DFT results

Within r²SCAN+rVV10, 3R-WS2 (R3m, no. 160) is found to have a F_vib(50 K) of 53 meV per atom, a F_vib(100 K) of 51 meV per atom, a F_vib(200 K) of 41 meV per atom, a F_vib(298 K) of 22 meV per atom, a F_vib(600 K) of -75 meV per atom and a F_vib(1000 K) of -261 meV per atom. Within r²SCAN, monoclinic NaPr2(SO4)2F3 (C2/c, no. 15) is found to have a F_vib(50 K) of 78 meV per atom, a F_vib(100 K) of 77 meV per atom, a F_vib(200 K) of 66 meV per atom, a F_vib(298 K) of 49 meV per atom, a F_vib(600 K) of -39 meV per atom and a F_vib(1000 K) of -208 meV per atom. Within r²SCAN, weberite-type Dy3TaO7 (C222_1, no. 20) is found to have a F_vib(50 K) of 60 meV per atom, a F_vib(100 K) of 58 meV per atom, a F_vib(200 K) of 47 meV per atom, a F_vib(298 K) of 28 meV per atom, a F_vib(600 K) of -68 meV per atom and a F_vib(1000 K) of -251 meV per atom. monoclinic Zn2VO4 (C2/m, no. 12) was studied in r²SCAN+U, where its F_vib(50 K) equals 64 meV per atom, its F_vib(100 K) equals 62 meV per atom, its F_vib(200 K) equals 52 meV per atom, its F_vib(298 K) equals 34 meV per atom, its F_vib(600 K) equals -56 meV per atom and its F_vib(1000 K) equals -231 meV per atom. Within r²SCAN+U, Sr3Co2O5Cl2 (Imm2) is found to have a F_vib(50 K) of 46 meV per atom, a F_vib(100 K) of 44 meV per atom, a F_vib(200 K) of 30 meV per atom, a F_vib(298 K) of 7 meV per atom, a F_vib(600 K) of -105 meV per atom and a F_vib(1000 K) of -310 meV per atom. CaMn2O4-type Mn3O4 was studied in r²SCAN+U, where its F_vib(50 K) equals 63 meV per atom, its F_vib(100 K) equals 62 meV per atom, its F_vib(200 K) equals 53 meV per atom, its F_vib(298 K) equals 37 meV per atom, its F_vib(600 K) equals -49 meV per atom and its F_vib(1000 K) equals -219 meV per atom. Within r²SCAN+rVV10, monoclinic ZnSnSbAs (Cc, no. 9) is found to have a F_vib(50 K) of 25 meV per atom, a F_vib(100 K) of 20 meV per atom, a F_vib(200 K) of -4 meV per atom, a F_vib(298 K) of -39 meV per atom, a F_vib(600 K) of -189 meV per atom and a F_vib(1000 K) of -448 meV per atom. rhombohedral Ba3ScRhO6 (R-3c, no. 167) was studied in r²SCAN, where its F_vib(50 K) equals 53 meV per atom, its F_vib(100 K) equals 50 meV per atom, its F_vib(200 K) equals 38 meV per atom, its F_vib(298 K) equals 18 meV per atom, its F_vib(600 K) equals -84 meV per atom and its F_vib(1000 K) equals -276 meV per atom.